Simulation summary

- RbZnInCl$_{6}$ (rubidium zinc indium chloride) (P312): DFT-PBEsol density 3.045 g/cm³, mean distance to the nearest neighbour 2.547 Å, lattice constant a 6.433 Å, lattice constant c 7.280 Å, mean distance from the Rb site to its 6 nearest neighbours 3.252 Å